Computed values

DFT (PBEsol) gives Al3GaO6 [R32] (R32 ordering, 46% unlike pairs) (remark: doubtful: it includes the strain energy of another functional's geometry) a relative energy E_rel (reference: R3 ordering) of 0.588 meV per atom.